We ran hybrid DFT (HSE06) on Sc6InGaN8 (C2) and found that its calculated E_gap is 1.9 eV.

When V10Mo (C2/m) is calculated with r2SCAN+D3(BJ)-ATM, the calculated E_gap is 0.0 eV.

When a (111)-oriented surface of In₂Sc₆N (Fm3̄m) (20.6-Å-thick slab) is calculated with HISS, the calculated E_gap is 0.0 eV.

We ran optPBE-vdW on neutral interstitial calcium (Caᵢ) in Pd₄Ca₃Sr (P4/mmm) (32-site supercell, all Δμ = 0 relative to the elemental phases) (remark: doubtful: it includes the strain energy of another functional's geometry) and found that its formation enthalpy is 2.5 eV.